With PBEsol, we obtain for a 2D sheet of W3MoS4Te4 (remark: doubtful) an IP of 5.73 eV. With LDA, we obtain for the CaI2(001) surface (Pnnm, No. 58) (11.4-Å-thick slab) an IP of 5.95 eV. Calculations on the WC-type TaAs(11-20) surface (6.8-Å-thick slab) with PBEsol yield an IP of 4.58 eV. With PBEsol+D3(BJ), we obtain for a 2D sheet of Sn3SSe5 (remark: doubtful) an IP of 6.20 eV. With HSE06@PBE, we obtain for the SnGe2Se2Te(11-20) surface (P3m1, No. 156) (6.2-Å-thick slab) an IP of 5.09 eV. Calculations on a sheet of 1T-SnSe2 (P-3m1) (4 layers) with RPBE yield an IP of 5.78 eV. Calculations on the (100) surface of InGa4P5 (Imm2) (7.9 Å film) with PBEsol yield an IP of 5.39 eV. With LDA, we obtain for a 2D sheet of WO2F2 (Cmcm, No. 63) (2 ML) an IP of 8.79 eV. Calculations on the Ge2N2O(010) surface (Cmc2_1, No. 36) (8.8-Å-thick slab) with LDA yield an IP of 6.83 eV. With r2SCAN, we obtain for the Li3PS4(100) surface (I-42m, No. 121) (8.3-Å-thick slab) an IP of 6.02 eV. Calculations on a 2D sheet of SbVC2 (R3m, No. 160) (1-layer slab) with LDA (remark: doubtful) yield an IP of 6.32 eV. With PBE, we obtain for the Cd3Mg3S3Te2Se(10-10) surface (P31m, No. 157) (6.5-Å-thick slab) an IP of 5.93 eV. With LDA, we obtain for a sheet of InGaSeTe (P3m1) (1 layer) (remark: doubtful) an IP of 6.06 eV. Calculations on the (001) surface of monoclinic HfO2 (P21/c) (10.4 Å film) with PBE (remark: doubtful: the cells may differ in a second way, such as a distortion that only some of them made, so their differences needn't come from the stated change) yield an IP of 6.96 eV. Calculations on a 2D sheet of Sb4SeTe5 (C2/m, No. 12) (2 ML) with r²SCAN+rVV10 yield an IP of 4.89 eV. With PW91, we obtain for a thin (010)-oriented layer of PbCO3 (approximately 8 Å thick) an IP of 6.61 eV.